Co6 Ir1 Pt1 [P6̄m2, no. 187] by HSEsol (remark: doubtful: the run may have ended in a false, metastable or unconverged electronic or spin state) => electronic density of states near the Fermi level (within about 0.4 eV) 0.338 states/eV per atom, electron spin polarization in an energy window around E_F -48.99 %, highest spin magnetic moment among all atomic sites 2.238 Bohr magnetons
Co5 Cr2 Ni1 [I4/mmm, no. 139] by DFT-PBEsol (remark: doubtful) => ΔE_f 0.01 eV atom⁻¹
LaY2Sc3O9 [P1], Ca substituting for Y (site 1 of 2), 1 in 4 by DFT (r2SCAN) => total spin moment m_s of the cell 1 Bohr magnetons, highest spin magnetic moment among all atomic sites 0.519 Bohr magnetons
Mg2FeRh4Ge [P4/mmm], neutral Ge-on-Fe antisite, 32-atom cell, from the pure elements by PET-OMat-S (machine-learned potential) => defect formation energy -1.43 eV